First-principles data

interstitial Se in the amorphous film of an a-Hf0.50Si0.50/Si contact (site 3, 2 Hf and 5 Si neighbors, sample 4) / HSE06+SOC / segregation energy from the bulk -0.677 eV / shift of the electron barrier -0.0448 eV
Pb hopping along Si⁰-Si³⁺-O at a Si(001)/SiO2 interface, model A (entry 5: Si-Si 2.33 Å, Si-O-Si 131°) / PET-MAD (a learned potential) / formation energy relative to the atom in crystalline Si 3.06 eV / energy change in the hop 0.126 eV